With transition-state theory on r2SCAN+rVV10, we obtain for the reaction [C6H13S]* + Hf(NMe2)4 → NMe2* + [C6H13S]Hf(NMe2)3 (Hf(NMe2)4 = tetrakis(dimethylamido)hafnium) at a full inhibitor layer of hexanethiol (bound by HexSH → C6H13S* + ½ H2; 6.1 per nm²) on clean Cu(111) (1.48 nm² supercell, gas pressure 10 Pa) (remark: not checked against measurements; a surface atom is drawn up, over an unknown barrier; an inhibitor lifts off the surface, over an unknown barrier; from a constrained structure, not a true saddle; the final products' energy is unknown; with estimated vibrations) a log10(r_net / s⁻¹) per site at 150 °C, competing reactions neglected of -47.9, a log10(r_net / s⁻¹) per site at 250 °C, competing reactions neglected of -39.8 and a log10(r_net / s⁻¹) per site at 350 °C, competing reactions neglected of -34.2.